Calculations on a (100)-oriented surface of silver indium gallium telluride Ag2InGaTe4 (I-4, #82) with r2SCAN+rVV10 (remark: perhaps lowered by a distortion) yield a surface energy σ of 0.61 J/m^2. Calculations on zinc-blende indium(III) phosphide with DD-r2SCANH with spin-orbit coupling yield a DD-r2SCANH minimum direct gap minus fundamental gap of 0.00 eV. Calculations on the niobium palladium telluride Nb2PdTe6 (C2/m, #12) with r2SCAN+rVV10 yield a density of 7.15 g cm⁻³, a decomposition energy (negative if stable) of 9 meV per atom, an E_coh per atom of 4.14 eV/atom and a DOS at EF of 0.25 per eV per atom. With r²SCAN, we obtain for the dysprosium gold silicide DyAu2Si2 (I4/mmm, #139) (remark: 4f moments left out) a net magnetization of 0.00 μB per atom.